Task: estimate the HISS result for a neutral P vacancy in BaRuRhP2 [I-4m2] (25-atom cell).
Answer: density of states within about 0.4 eV of the Fermi level 0.227 states/eV per atom

Task: estimate the r2SCAN+SOC result for hexagonal Zr₁₂C₆AsP₂Se₃ [P6̄2m].
Answer: volume 16.3 Å³/atom

Task: estimate the PET-MAD-S 1.6 (machine-learned potential) result for In3GaBNP4 [Cm].
Answer: transverse speed of sound in a polycrystal 2.941 km/s and elastic Debye temperature 365.2 K

Task: estimate the r²SCAN result for a sulfur dopant on a fluorine site in monoclinic CsHgFCl₂ [P2₁/m] (on 1 of 6 sublattice sites).
Answer: lattice constant a 7.644 Å, lattice constant b 4.621 Å, lattice constant c 8.842 Å, mean distance from the doped site to its nearest neighbour 2.295 Å and change in volume per atom 5.527 %

Task: estimate the r²SCAN result for a niobium dopant on a tin site in monoclinic SrLa₂SnO₆ [P2₁/c] (on 1 of 4 sublattice sites).
Answer: substitution energy -2.92 eV

Task: estimate the PBEsol result for tetragonal Cr₃Ru [P4/mmm] (remark: without LO-TO splitting).
Answer: highest zone-center phonon frequency 335 cm-1

Task: estimate the r²SCAN result for orthorhombic Hf₆Fe₅Ni [Immm].
Answer: density of states within about 0.4 eV of the Fermi level 0.564 states/eV per atom, shear modulus (Hill average) 79.93 GPa, Young's modulus (Hill average) 208.5 GPa, Poisson's ratio (Hill average) 0.304, longitudinal speed of sound in a polycrystal 4.726 km/s and transverse speed of sound in a polycrystal 2.506 km/s

Q: What does r²SCAN give for the monoclinic B₅As₃Sb₂(100) surface [C2] (15.7 Å thick film)?
A: The electron affinity is 4.99 eV.